Crystal	Space group	Case	Theory	Remark	Result
Ga₂O₃ in the amorphous state	-	Ga atom (bonded to 5 O; to 4 O without the defect; 3.50 Å from the defect) at an O vacancy holding one H (charge +1; as H on metal; the missing O was bonded to 3 Ga; nearest metals Ga at 1.7 Å, Ga at 1.9 Å, Ga at 2.3 Å, Ga at 3.0 Å and Ga at 3.7 Å)	LAK on r2SCAN geometries	such values missed their lab check; a learned potential made the glass	C_Q(⁷¹Ga) -20.8 MHz
aqueous cleavage of the Si-O bond of Si(OH)3-OSO2OH (a cluster model of SiO2 in sulfuric acid) by water (helped by NH3)	-	3 added explicit waters, c(etchant) = 1 mol/L, associative path instead of the lowest path located	ωB97M-V/SMD//B3LYP-D4	this method missed its lab check	ΔG‡ at 25 °C (maximum rise in G from the reactants or any prior minimum) 38.9 kJ mol⁻¹
Mo₃Al intermetallic	Pm-3n, #223	Cd dopant on an Al site (Cd_Al)	RPBE on r2SCAN geometries	not checked against measurements	dissolution energy of Cd with elemental bulk Cd and Al as reference states 2.40 eV
HfZrO4	Pc	La on Zr's site next to a vacancy of O, on the O site with 1 Hf + 2 Zr neighbours at a mean 2.11 Å, net spin 1 μB at charge 0 and 0 μB at charge -1	HSE06	such values missed their lab check	Franck–Condon shift d_FC in charge state 0, from the geometry of charge state -1 0.85 eV; electron–phonon coupling strength (Huang–Rhys factor) in charge state 0, from the geometry of charge state -1 21; effective phonon energy ħΩ in charge state 0, along the 0/-1 configuration coordinate 32 meV; Franck–Condon shift d_FC in charge state -1, from the geometry of charge state 0 0.80 eV; electron–phonon coupling strength (Huang–Rhys factor) in charge state -1, from the geometry of charge state 0 20; effective phonon energy ħΩ in charge state -1, along the 0/-1 configuration coordinate 31 meV
near-interface indium dangling bond (backed by two arsenic atoms and one oxygen atom) in a stack of HfO₂ on indium-terminated InAs(001)	-	0.3 Å into the InAs from interface 1, the upper cation-terminated (001) face of InAs against HfO2, total charge 0, reaction: In• + HCl → In-Cl + H	r2SCAN+rVV10	one path at one site in one model; the released atom ends up bonded, not free; the start is hardly a minimum; not checked against measurements	forward reaction barrier 0.02 eV
(2×2) N-adatom reconstruction of GaN(0001) (otherwise H-covered)	-	reaction OH* + H* → H2O(g) (recombinative desorption) at an adatom and the nearest rest atom (N-H and Ga-OH), cell cross-section 1.05 nm² parallel to the surface	RPBE//r2SCAN+rVV10	r2SCAN+rVV10 missed its lab check on barriers; the saddle may be that of another motion	forward activation energy 2.44 eV
AlN (aluminum nitride)	F-43m, #216	stretched along [111], otherwise unconstrained	r²SCAN	-	smallest aluminum–nitrogen separation at maximum stress between atoms that were neighbours at zero strain 1.9 Å; longest Al-N distance at maximum stress among pairs that are neighbours in the undeformed lattice 2.21 Å
non-crystalline Ga-Zn oxide of metal composition Ga:Zn = 1:5	-	O atom (bonded to 4 Zn; 2.78 Å from the defect) at an O vacancy holding one H (charge -1; as H on metal; the missing O was bonded to 2 Ga and 1 Zn; nearest metals Ga at 1.4 Å, Ga at 1.6 Å, Zn at 1.7 Å, Zn at 3.2 Å and Zn at 3.3 Å)	r²SCAN	such values missed their lab check; a learned potential made the glass; it may ionize in a larger cell; metals trap two of the electrons, and in HSE06 such forms are almost never as stable as charge +1	¹⁷O quadrupolar coupling constant C_Q 1.66 MHz; electric field gradient asymmetry parameter 0.51